Calculated properties

Within scalar-relativistic r2SCAN, an isolated neutral P–Y atom pair (energy: CM frame, scattering: classical, potential: repulsive part, state: lowest found) (remark: not checked against measurements) is found to have a transport cross section at 100 eV of 3.97 Å², a transport cross section at 300 eV of 2.34 Å², a transport cross section at 1000 eV of 1.11 Å² and a transport cross section at 3000 eV of 0.528 Å². an isolated neutral As–Kr atom pair (energy: CM frame, scattering: classical, potential: repulsive part, state: lowest found) was studied in scalar-relativistic LDA (remark: not checked against measurements), where its transport cross section at 100 eV equals 4.40 Å², its transport cross section at 300 eV equals 2.64 Å², its transport cross section at 1000 eV equals 1.43 Å² and its transport cross section at 3000 eV equals 0.747 Å². Within scalar-relativistic ωB97M-V, an isolated neutral Al–Pb atom pair (energy: CM frame, scattering: classical, potential: repulsive part, state: lowest found) (remark: not checked against measurements) is found to have a transport cross section at 100 eV of 4.19 Å², a transport cross section at 300 eV of 2.57 Å², a transport cross section at 1000 eV of 1.34 Å² and a transport cross section at 3000 eV of 0.668 Å². an isolated neutral K–In atom pair (energy: CM frame, scattering: classical, potential: repulsive part, state: lowest found) was studied in scalar-relativistic PBE0 (remark: not checked against measurements), where its transport cross section at 100 eV equals 4.51 Å², its transport cross section at 300 eV equals 2.64 Å², its transport cross section at 1000 eV equals 1.38 Å² and its transport cross section at 3000 eV equals 0.684 Å².